Within DFT-r2SCAN, Ag2Ga5Al5 (space group C2/m) (remark: elastically unstable) is found to have a stiffness coefficient c46 of -8.5 GPa.

MgVSiO5 (space group Cc) was studied in r2SCAN+U, where its Curie temperature (Tc) equals 5.4 K, its magnetic ordering temperature in the mean-field approximation equals 11 K, its θCW equals 11 K, its spin-wave bandwidth equals 10 meV, its spin wave stiffness parameter Dsw equals 9.0 meV Å² and its magnetic exchange stiffness (Aex) equals 0.04 pJ/m.

Hf2Ru3Al (space group P4/mmm) was studied in DFT-r2SCAN, where its real part ε1 of the complex permittivity for 633 nm light equals 12 and its Im(ε) at 633 nm equals 16.

Sr3Mn2TaO9 (space group P-3m1) was studied in r2SCAN+U, where its G equals 109 GPa, its E equals 270 GPa, its transverse contraction ratio equals 0.24, its volumetric mass density equals 6.45 g/cm^3, its bulk modulus of elasticity equals 175 GPa and its A^U equals 0.00.

BaSr3Mg4 (space group P4/mmm) was studied in DFT-r2SCAN, where its stiffness coefficient c11 equals 26.0 GPa, its stiffness coefficient c12 equals 16.8 GPa, its stiffness coefficient c13 equals 15.6 GPa, its stiffness coefficient c33 equals 26.2 GPa, its stiffness coefficient c44 equals 19.0 GPa and its stiffness coefficient c66 equals 20.6 GPa.

Within r2SCAN+rVV10 shifted to the HSE06 gap, Li2BeBr4 (space group I-42m) is found to have a direct absorption onset at α = 1 μm⁻¹ of 6.48 eV, a calculated blueshift of the absorption onset from the bandgap of 0.09 eV, a direct absorption onset at α = 10 μm⁻¹ of 7.07 eV, a direct absorption coefficient at 589 nm of 0.00 per μm and an ideal solar cell efficiency for a 0.5 μm thick absorber with direct absorption only of 0.0 %.

Na3GaB4O9 (space group P21/m) was studied in DFT-r2SCAN, where its Ga 4s orbital occupancy per atom equals 0.5, its Ga 4s-band center vs. VBM (occupied states) equals -5.98 eV, its Ga 4p orbital occupancy per atom equals 0.8, its Ga 4p-band center vs. VBM (occupied states) equals -3.69 eV, its B 2p orbital occupancy per atom equals 1.1 and its B 2p-band center vs. VBM (occupied states) equals -4.83 eV.

Within DFT-r2SCAN, Yb3AgO6 (space group P-1) is found to have a volume per atom of 12.9 Å³ per atom.